DFT results

Crystal	Space group	Case	Method	Work function [eV]	measured
AgAs2(001) surface	Pnnm	9.1 Å film	GGA-PBEsol	4.30	-
CaF2-type cobalt disilicide(111) surface	-	12.3 Å film	r²SCAN+rVV10	5.21	CoSi2 (Fm-3m): work function = 4.62 eV (polycrystal)
WMoSi4(100) surface	Cmmm	4.6 Å film	GGA-PBEsol	4.39	-
TaNbC2(11-20) surface	P-6m2	4.5 Å film	r²SCAN	3.93	-